DFT (PBEsol) predicts that a neutral Ga antisite on the In site (site 3 of 3) in InGaSeTe in P3m1 (vs. pure elements, 36 atoms/cell) (remark: doubtful: it includes the strain energy of another functional's geometry) has an energy of formation of -0.1 eV.
N12 predicts that a neutral Ni vacancy in Fe7Pt3Ni2 in P2/m (24-atom cell, from the pure elements) (remark: doubtful: it includes the strain energy of another functional's geometry) has an energy of formation of 2.2 eV.
SOGGA11 predicts that a neutral In vacancy (site 2 of 5) in In5Ga2P6As in P1 (28-atom cell, from the pure elements) (remark: doubtful: it includes the strain energy of another functional's geometry) has an energy of formation of 4.3 eV.
HSE06 hybrid DFT predicts that a neutral Sb self-interstitial in Sr2YRh4Sb3 (strontium yttrium rhodium antimonide) in P-4m2 (vs. pure elements, 30 atoms/cell) (remark: doubtful: it includes the strain energy of another functional's geometry) has an energy of formation of 0.7 eV.
optPBE-vdW predicts that a neutral missing Si atom (next to 1 C) in Sn2Si2CGe3 in Cmm2 (vs. pure elements, 32 atoms/cell) (remark: doubtful: it includes the strain energy of another functional's geometry) has an energy of formation of 2.3 eV.
r2SCAN meta-GGA predicts that a neutral missing Y atom (next to 3 Hf, 12 Ni and 1 Y) in Y-Hf-Ni compound Y3HfNi8 in R3m (vs. pure elements, 36 atoms/cell) has an energy of formation of 0.4 eV.
SevenNet-l3i5 (machine-learned potential) gives neutral interstitial O in ordered Li3As0.5Sb0.5 in P-6m2 (vs. pure elements, 24 atoms/cell) an energy of formation of -2.6 eV.
r2SCAN+SOC gives a neutral Sb antisite on the Cu site in Sc4CuC2Sb in P-6m2 (vs. pure elements, 32 atoms/cell) an energy of formation of -2.3 eV.
r2SCAN meta-GGA gives a neutral missing Sc atom in ScTaC2 (scandium tantalum carbide) in Pmmn (vs. pure elements, 32 atoms/cell) an energy of formation of 7.8 eV.
DFT (PBEsol) gives a neutral Ti vacancy (site 6 of 7) in Ti7MoCN3 in Cm (36-atom cell, from the pure elements) an energy of formation of 4.5 eV.
DFT-LDA predicts that a neutral missing Cu atom (7-fold site) in CaCu6Sb4 (calcium copper antimonide) in P3 (vs. pure elements, 33 atoms/cell) (remark: doubtful: it includes the strain energy of another functional's geometry) has an energy of formation of 0.0 eV.
r2SCAN+D3(BJ) gives a neutral Cd-on-Hg antisite (site 2 of 2) in Cd2HgSe3 in R3 (24-atom cell, from the pure elements) an energy of formation of -1.0 eV.